- step in which adsorbed CHCHCHCHC and adsorbed O react to give adsorbed CCHCHCHC and adsorbed OH on Ru(10-11): harmonic transition-state theory on optB88-vdW//rev-vdW-DF2 (remark: the same calculation in rev-vdW-DF2 missed its lab check on barriers) log10 of the forward rate constant in s⁻¹ (200 °C, per site at unit coverages) 0.2, log10 of the forward rate constant in s⁻¹ (300 °C, per site at unit coverages) 2.5, log10 of the forward rate constant in s⁻¹ (400 °C, per site at unit coverages) 4.1, log10 of the backward rate constant in s⁻¹ (300 °C, per site at unit coverages) 4.4
- SiF_ads + H_ads -> HF_ads + Si_ads on t-MoSi2(112) (Si-terminated): harmonic transition-state theory on r2SCAN+rVV10//rev-vdW-DF2 (remark: the same calculation in rev-vdW-DF2 missed its lab check on barriers; the surface itself rearranges) log10 of the forward rate constant in s⁻¹ (200 °C, per site at unit coverages) -11.4, log10 of the forward rate constant in s⁻¹ (300 °C, per site at unit coverages) -7.1, log10 of the forward rate constant in s⁻¹ (400 °C, per site at unit coverages) -4.1
- HCHO_ads → CH2_ads + O_ads on silicon-terminated TiSi2(111) with the C54 structure: harmonic transition-state theory on rev-vdW-DF2 (remark: this method missed its lab check on barriers) log10 of the forward rate constant in s⁻¹ (200 °C) 7.2, log10 of the forward rate constant in s⁻¹ (300 °C) 8.3, log10 of the forward rate constant in s⁻¹ (400 °C) 9.1, log10 of the backward rate constant in s⁻¹ (300 °C, per site at unit coverages) -1.3, log10 of the reaction probability per collision from the gas (300 °C) 0.0
- dissociation of adsorbed CH3C(CH2)(CH3)N into adsorbed CH3C(CH2)CH3 and N on Mo/N-terminated β-Mo2N(001): harmonic transition-state theory on rev-vdW-DF2 (remark: this method missed its lab check on barriers) log10 of the forward rate constant in s⁻¹ (200 °C) 5.5, log10 of the forward rate constant in s⁻¹ (300 °C) 7.0, log10 of the forward rate constant in s⁻¹ (400 °C) 8.1, log10 of the backward rate constant in s⁻¹ (300 °C, per site at unit coverages) 2.4
- the reaction CH3NCH* + O* → CH3NC* + OH* on Mo(111): harmonic transition-state theory on optB88-vdW//rev-vdW-DF2 (remark: the same calculation in rev-vdW-DF2 missed its lab check on barriers) log10 of the forward rate constant in s⁻¹ (200 °C, per site at unit coverages) 5.1, log10 of the forward rate constant in s⁻¹ (300 °C, per site at unit coverages) 6.4, log10 of the forward rate constant in s⁻¹ (400 °C, per site at unit coverages) 7.3, log10 of the backward rate constant in s⁻¹ (300 °C, per site at unit coverages) 8.2
- dissociation of adsorbed Ta(CH3)I4 into adsorbed TaI4 and CH3 on the Al-terminated Al3Ta(110) surface: harmonic transition-state theory on rev-vdW-DF2 (remark: this method missed its lab check on barriers) log10 of the forward rate constant in s⁻¹ (200 °C) 9.7, log10 of the forward rate constant in s⁻¹ (300 °C) 10.3, log10 of the forward rate constant in s⁻¹ (400 °C) 10.6, log10 of the backward rate constant in s⁻¹ (300 °C, per site at unit coverages) -0.1
- reaction AlCpI* → Al(Cp)* + I* on Al-terminated θ-CuAl2(001): harmonic transition-state theory on RPBE//rev-vdW-DF2 (remark: the saddle has no imaginary mode on a rigid slab) log10 of the forward rate constant in s⁻¹ (200 °C) 4.2, log10 of the forward rate constant in s⁻¹ (300 °C) 5.3, log10 of the forward rate constant in s⁻¹ (400 °C) 6.1, log10 of the backward rate constant in s⁻¹ (300 °C, per site at unit coverages) 5.2
- dissociation of adsorbed IrH into adsorbed Ir and H on Ir(111): harmonic transition-state theory on r2SCAN+rVV10//rev-vdW-DF2 (remark: the same calculation in rev-vdW-DF2 missed its lab check on barriers) log10 of the forward rate constant in s⁻¹ (200 °C) 8.8, log10 of the forward rate constant in s⁻¹ (300 °C) 9.6, log10 of the forward rate constant in s⁻¹ (400 °C) 10.1, log10 of the backward rate constant in s⁻¹ (300 °C, per site at unit coverages) 10.5
- elementary step SiF3I* → SiF3* + I* at the Co/Si-terminated (100) surface of CoSi: harmonic transition-state theory on optB88-vdW//rev-vdW-DF2 (remark: the same calculation in rev-vdW-DF2 missed its lab check on barriers) log10 of the forward rate constant in s⁻¹ (200 °C) 10.1, log10 of the forward rate constant in s⁻¹ (300 °C) 10.5, log10 of the forward rate constant in s⁻¹ (400 °C) 10.8, log10 of the backward rate constant in s⁻¹ (300 °C, per site at unit coverages) -1.1, log10 of the reaction probability per collision from the gas (300 °C) -0.1
- the reaction BH2F* → BH2* + F* on Rh(111): harmonic transition-state theory on RPBE//rev-vdW-DF2 (remark: the path may rise further; only an estimate, as no saddle converged) log10 of the forward rate constant in s⁻¹ (200 °C) 12.0, log10 of the forward rate constant in s⁻¹ (300 °C) 11.7, log10 of the forward rate constant in s⁻¹ (400 °C) 11.5, log10 of the backward rate constant in s⁻¹ (300 °C, per site at unit coverages) 13.1, log10 of the reaction probability per collision from the gas (300 °C) -2.2
- Si2Cl6* dissociation to 2 SiCl3* on the Si termination of NbSi2(10-12): harmonic transition-state theory on RPBE//rev-vdW-DF2 (remark: the path may rise further; only an estimate, as no saddle converged; the reactant is unbound in this method, so this means little) log10 of the forward rate constant in s⁻¹ (200 °C) 5.3, log10 of the forward rate constant in s⁻¹ (300 °C) 6.5, log10 of the forward rate constant in s⁻¹ (400 °C) 7.3
- elementary step CH2NC* + * → CHNC* + H* on Ni(111): harmonic transition-state theory on rev-vdW-DF2 (remark: this method missed its lab check on barriers) log10 of the forward rate constant in s⁻¹ (200 °C) 5.9, log10 of the forward rate constant in s⁻¹ (300 °C) 7.0, log10 of the forward rate constant in s⁻¹ (400 °C) 7.7, log10 of the backward rate constant in s⁻¹ (300 °C, per site at unit coverages) 8.3
- dissociation of adsorbed RuH2(PF3)4 into adsorbed RuH(PF3)4 and adsorbed H on the Ru/Si-terminated (110) surface of CsCl-type RuSi: harmonic transition-state theory on r2SCAN+rVV10//rev-vdW-DF2 (remark: the same calculation in rev-vdW-DF2 missed its lab check on barriers) log10 of the forward rate constant in s⁻¹ (200 °C) 10.0, log10 of the forward rate constant in s⁻¹ (300 °C) 10.5, log10 of the forward rate constant in s⁻¹ (400 °C) 10.9, log10 of the backward rate constant in s⁻¹ (300 °C, per site at unit coverages) 9.1, log10 of the reaction probability per collision from the gas (300 °C) 0.0
- TaNBr4* → TaNBr3* + Br* on the N-terminated ε-TaN(10-11) surface: harmonic transition-state theory on optB88-vdW//rev-vdW-DF2 (remark: the same calculation in rev-vdW-DF2 missed its lab check on barriers) log10 of the forward rate constant in s⁻¹ (200 °C) 10.6, log10 of the forward rate constant in s⁻¹ (300 °C) 10.9, log10 of the forward rate constant in s⁻¹ (400 °C) 11.1, log10 of the backward rate constant in s⁻¹ (300 °C, per site at unit coverages) -0.9
- reaction AlH2(dmap)* → AlH2* + dmap* on Cu(111), dmap: 1-dimethylamino-2-propoxide: harmonic transition-state theory on r2SCAN+rVV10//rev-vdW-DF2 (remark: the same calculation in rev-vdW-DF2 missed its lab check on barriers; only an estimate, as no saddle converged; further bonds break past the saddle) log10 of the forward rate constant in s⁻¹ (200 °C) -8.9, log10 of the forward rate constant in s⁻¹ (300 °C) -5.1, log10 of the forward rate constant in s⁻¹ (400 °C) -2.5, log10 of the backward rate constant in s⁻¹ (300 °C, per site at unit coverages) 4.7, log10 of the reaction probability per collision from the gas (300 °C) -4.5
- reaction Ni(NO)* → Ni* + NO* on Al/Ni-terminated NiAl(110): harmonic transition-state theory on r2SCAN+rVV10//rev-vdW-DF2 (remark: the same calculation in rev-vdW-DF2 missed its lab check on barriers; an earlier saddle may be higher) log10 of the forward rate constant in s⁻¹ (200 °C) 3.9, log10 of the forward rate constant in s⁻¹ (300 °C) 5.2, log10 of the forward rate constant in s⁻¹ (400 °C) 6.1, log10 of the backward rate constant in s⁻¹ (300 °C, per site at unit coverages) 8.0
- PO(ads) → O(ads) + P(ads) on γ-TiAl(110) (Al-terminated): harmonic transition-state theory on RPBE//rev-vdW-DF2 log10 of the forward rate constant in s⁻¹ (200 °C) 12.7, log10 of the forward rate constant in s⁻¹ (300 °C) 12.7, log10 of the forward rate constant in s⁻¹ (400 °C) 12.7, log10 of the backward rate constant in s⁻¹ (300 °C, per site at unit coverages) -4.5